Simulation summary

Calculations on Pd2In2Bi in P4/mbm with r2SCAN meta-GGA yield a states at the Fermi level per eV per atom of its element (Pd 4d) of 0.17, a states at the Fermi level per eV per atom of its element (In 5s) of 0.12, a states at the Fermi level per eV per atom of its element (In 5p) of 0.24, a states at the Fermi level per eV per atom of its element (Bi 6s) of 0.049 and a states at the Fermi level per eV per atom of its element (Bi 6p) of 0.42.
With r²SCAN+rVV10, we obtain for SSb in P$\bar{3}$m1, No. 164 a states at the Fermi level per eV per atom of its element (Sb 5s) of 0.002, a states at the Fermi level per eV per atom of its element (Sb 5p) of 0.070 and a states at the Fermi level per eV per atom of its element (S 3p) of 0.006.